## Zn substituting for Ir at the Σ3 (112)[1-10] symmetric tilt grain boundary in IrAl with the CsCl structure, one solute per 0.88 nm² of boundary area
RPBE results
remark: not checked against measurements
lowest segregation energy, referenced to a substitutional site in bulk IrAl (negative values favour segregation): -0.80 eV